Compound & Space group & System & Method & Remark & Result \\
\hline
amorphous InGaZnO4 of low density (5.53 g/cm³) & - & O atom (bonded to 2 In and 2 Zn; 3.33 Å from the defect) at an O vacancy (charge 0; the missing O was bonded to 3 In and 1 Ga; nearest metals In at 1.7 Å, Ga at 1.8 Å, In at 2.4 Å, In at 2.6 Å and Zn at 3.3 Å) & HSE06 on r2SCAN geometries & such values missed their lab check; a learned potential made the glass & quadrupole coupling C_Q of ¹⁷O -3.00 MHz \\
Si(100)-(2×1), with one OH and one H on each dimer, and every OH on the same side of the row & - & band of the bend of OH bonded to Si (one mode per cell) at the reacting site after the step O-H* + HfCl4 → O-HfCl3* + HCl, 1.2 nm² cell & r2SCAN+rVV10 & not checked against measurements; this method's intensities are noisy on Si and Ge, and weak ones by twofold or more; the product may have lower forms & infrared intensity (per cell, field normal to the surface) 17 km/mol \\
the aqueous equilibrium [Pt(H2O)4]²⁺ + C2H2N3⁻ ⇌ [Pt(C2H3N3)(OH)(H2O)2]⁺ + H2O & - & ligand, in any protonation state: 1,2,4-triazole & PBE0-D3(BJ)/SMD//B3LYP-D4 with 12 explicit outer waters & the same calculation in ωB97M-V/SMD missed its lab check; the method's mean absolute error on like measurements is 2.2 log units & log10 of the binding constant at 25 °C 18.8 \\
monoclinic HfO2 & P21/c & interstitial Fe, charge +2, spin 2, about Ci symmetry, nucleus: Hf with 7 O at 2.04 to 2.22 Å, 2.99 Å from the atom with the most spin, mean of 2 alike & PBEsol on HSE06 geometries & hardly checked against measurements for such a metal; the isotropic part lacks core polarization & isotropic ¹⁷⁷Hf hyperfine coupling a 2.02 MHz; axial ¹⁷⁷Hf hyperfine coupling b (A∥ = a + 2b) 0.12 MHz \\
O2(ads) → 2 O(ads) on Rh(111) with 6.0 preadsorbed O atoms per nm² & - & 1.01 nm² cell & harmonic transition-state theory on rev-vdW-DF2 & this method missed its lab check on clean surfaces' barriers; any barrier to entering the layer is left out & log10 of the reaction probability per collision from the gas (300 °C, if the layer doesn't block it) 0.0 \\
gas-phase reaction P(iPr)3 → P(iPr)2 + iPr & - & - & r2SCAN-D4//PBE0-D3(BJ) & - & bond dissociation enthalpy at 298 K 239.9 kJ/mol \\
substitutional hydrogen on an oxygen site, H_O, in amorphous indium gallium zinc oxide (In:Ga:Zn = 2:1:1) & - & Fermi level at the conduction band minimum, against ½O2 and ½H2 & HSE06 & a learned potential made the glass; not checked against measurements; some of its traps are shallow in r2SCAN, and may ionise in a larger cell & standard deviation over sites of the formation energy (charge -1) 0.51 eV \\
hydroxylated α-cristobalite SiO2(101) (single silanols, 4.9 OH/nm²) & - & band of the bend of OH bonded to Si (mixed with the motion of the slab's own bonds; Si-O stretch of OH bonded to Si; the higher in wavenumber of 2 such; 3 modes per cell) at the reacting site before the step O-H* + HfBr4 → O-HfBr3* + HBr, 1.6 nm² cell & r2SCAN+rVV10 & such values missed their lab check in r2SCAN+rVV10 & harmonic wavenumber of the band's lowest mode 957 cm-1; harmonic wavenumber of the band's highest mode 982 cm-1 \\
amorphous multicomponent oxide with In, Ga and Zn cations in a mole ratio of 5:1:3 & - & Ga atom (bonded to 4 O; 3.78 Å from the defect) at interstitial H (charge +1; as a hydroxyl; nearest metals Zn at 2.3 Å, In at 2.6 Å, In at 2.7 Å, In at 2.7 Å and Zn at 3.0 Å) & LAK on r2SCAN geometries & such values missed their lab check; a learned potential made the glass & quadrupole coupling C_Q of ⁷¹Ga 12.6 MHz \\
pristine TiN(100) & - & reaction BuSH → SBu* + H* (by S-H scission, on the surface's metal atoms; BuSH = butanethiol), 1.16 nm² cell & RPBE//r2SCAN+rVV10 & not checked against measurements & reaction energy (from the separated reactants to the adsorbed products) 0.09 eV \\
wurtzite-structure (B4) CoO(0001) with 5.7 bridging OH per nm², standing in for the native oxide of cobalt & - & reaction C5H7O2* + H2 → Hacac + H* at a full inhibitor layer of acetylacetone (enol) (bound by Hacac + OH* → C5H7O2* + H2O; 2.8 per nm²), 1.40 nm² cell, gas at 10 Pa & transition-state theory on optB88-vdW//r2SCAN+rVV10 & r2SCAN+rVV10 missed its lab check on layers' densities and losses; this method nearly closes the oxide's gap & Arrhenius activation energy of desorption of the gaseous product (250 °C) 0.73 eV; log10 of the rate constant of desorption of the gaseous product in s⁻¹ (250 °C) 11.1 \\
zinc blende indium monoarsenide & - & P on the In site, charge +2 & r2SCAN & the host's gap nearly or wholly closes in this functional & stretching force constant between P and As (the 4 nearest As) 4.0 eV/Å² \\